First-principles data

The (101) surface plane of Ti$_3$Cu$_2$ (space group I4/mmm, no. 139) (d$_{slab}$ = 12.0 Å) was studied in GGA-PBEsol, where its vacuum work function equals 3.66 eV.
The (010) surface plane of LaSc$_2$Ga$_4$ (space group Immm, no. 71) (d$_{slab}$ = 8.3 Å) was studied in r2SCAN+SOC (remark: doubtful: it includes the strain energy of another functional's geometry), where its γ$_{surf}$ equals 1.45 J/m².
ordered ScSbSe$_{1.5}$S$_{1.5}$ (space group Pm, no. 6) was studied in PET-OMat-S+D3(BJ) (machine-learned potential), where its shear modulus (VRH average) equals 18.49 GPa, its Young's modulus E in the Hill approximation equals 47.62 GPa, its highest zone-center phonon frequency of the computed cell equals 299.1 cm^-1, its energy of mixing ΔE$_{mix}$ (reference states: ScSbSe$_3$ and ScSbS$_3$, both in space group P21/m) equals 9.160 meV per atom and its ν$_{VRH}$ equals 0.287.
A substitutional Bi impurity at the Ca site ($\mathrm{Bi_{Ca}}$) in CaLaCuSSe$_2$ (space group Cmcm, no. 63) (sublattice concentration 1/6) was studied in r²SCAN, where its substitution energy E$_{sub}$ equals 5.02 eV.
Cs2AgBi (space group Cmcm) was studied in PBEsol+D3, where its volume equals 39.7 Å3/atom.
Mo$_7$WCr (space group Fmm2, no. 42) was studied in r²SCAN, where its ρ equals 10.99 g/cm^3, its mean distance to the closest neighbouring atom equals 2.679 angstrom, its unit cell dimension a equals 3.127 angstrom, its b-axis length equals 13.25 angstrom, its unit-cell parameter c equals 13.23 angstrom and its Mo–neighbour distance averaged over the 8 closest atoms equals 2.709 angstrom.
Within GGA-PBEsol, a substitutional Pb impurity at the Bi site ($\mathrm{Pb_{Bi}}$) in Zr$_6$RhBi$_2$ (space group P-62m, no. 189) (sublattice concentration 1/6) is found to have a substitution energy E$_{sub}$ of 0.49 eV.
A substitutional Fe impurity at the W site ($\mathrm{Fe_{W}}$) in ZrNbW$_4$ (space group F-43m, no. 216) (sublattice concentration 1/16) was studied in SCAN (remark: doubtful: it includes the strain energy of another functional's geometry), where its substitution energy E$_{sub}$ equals 0.67 eV.
Within r²SCAN, a neutral Zr vacancy ($\mathrm{V_{Zr}}$) in ZrTaCo$_4$ (space group F-43m, no. 216) (relative to the pure elements, supercell of 24 atoms) is found to have a defect formation energy of 2.13 eV.
In$_5$GaSe$_3$S$_3$ (space group P3m1, no. 156) was studied in LDA (remark: doubtful: it includes the strain energy of another functional's geometry), where its E$_f$ equals -0.54 eV/atom.
A (010) thin film of Hf$_3$Pd$_2$NiGaAl$_2$ (~12 Å thick ({10-10} of the parent hexagonal lattice), outermost Pd replaced by Au) was studied in optB88-vdW, where its density of electronic states g(E) within roughly 0.2 eV on either side of the Fermi level equals 0.567 states/eV per atom.
Within LDA, the (11-20) surface plane of TiCoSn (space group P6$_3$/mmc, no. 194) (d$_{slab}$ = 8.8 Å) is found to have a vacuum work function of 4.79 eV.
Within r2SCANh, MgCoO3 (space group R-3) is found to have a calculated maximum gap around the Fermi energy of 1.507 eV and a maximum atom-resolved spin moment of 0.684 μB.
A 2D sheet of ordered W$_{0.5}$Mo$_{0.5}$SeTe (space group Cm, no. 8) (3 layers thick) was studied in rVV10, where its electron band mass equals 0.53 m_0.
Within HSEsol+SOC, the (010) surface plane of Ba$_2$CaIn$_2$Sb$_4$ (space group C2/m, no. 12) (d$_{slab}$ = 5.1 Å) is found to have a calculated bandgap of 0.31 eV.
Within r2SCAN+D3(BJ), a neutral Zr antisite on the Nb site ($\mathrm{Zr_{Nb}}$) in ZrNbTe$_4$ (space group C2/m, no. 12) (cell size N$_{atoms}$ = 36) is found to have an average nearest-neighbor outward relaxation at the defect site of 0.053 angstrom and a largest displacement magnitude among host-lattice atoms of 0.062 angstrom.
Within HSE, a neutral He interstitial in Ag3SeF2 (space group Immm) (30-atom cell, from the pure elements) (remark: doubtful: it includes the strain energy of another functional's geometry) is found to have a defect formation energy of 1.43 eV.
The (100) surface plane of ordered Zr$_{0.5}$Ti$_{0.5}$Ge$_{0.5}$Si$_{1.5}$ (space group C2, no. 5) (d$_{slab}$ = 6.5 Å) was studied in r2SCAN+rVV10, where its vacuum work function equals 4.20 eV.
A neutral Sn vacancy ($\mathrm{V_{Sn}}$) in Ba$_3$AlSn$_2$O$_9$ (space group P-3m1, no. 164) (cell size N$_{atoms}$ = 30) was studied in GGA-PBEsol, where its density of electronic states g(E) within roughly 0.4 eV on either side of the Fermi level equals 0.848 states/eV per atom.
A neutral Li antisite on the Si site ($\mathrm{Li_{Si}}$) in NaLiSiH$_6$ (space group P312, no. 149) (cell size N$_{atoms}$ = 72) was studied in optB88-vdW (remark: doubtful), where its total spin moment per cell equals 0.002 μB and its maximum atom-resolved spin moment equals 0.000 μB.
Within HSE06+D3(BJ), a sheet of YInSe3 (space group R3m) (1 layer) is found to have a calculated direct gap E$_g$,dir of 1.170 eV.
Within LDA, the (100) surface plane of CaFeCoC$_2$ (space group I-4m2, no. 119) (d$_{slab}$ = 8.5 Å) is found to have a vacuum work function of 4.11 eV.
Within r2SCAN+rVV10, a 2D sheet of SnS (space group Cmc2$_1$, no. 36) (2 layers thick) is found to have an E$_{vac}$ − E$_{CBM}$ of 3.28 eV. When SnS (Pnma) is measured, the electron affinity is 3.65 eV (single crystal, 300 K, XPS and IPES).
Within GGA-PBEsol, a substitutional S impurity at the O site ($\mathrm{S_{O}}$) (5-fold site) in orthorhombic SrSnO$_3$ (space group Pnma, no. 62) (sublattice concentration 1/24) is found to have a calculated maximum gap around the Fermi energy of 1.661 eV and a calculated energy gap between occupied and unoccupied states of 1.661 eV. In the lab, SrSnO3 (Pnma) shows an optical gap of 3.88 eV (298 K, direct allowed, undoped sample, UV-visible absorption).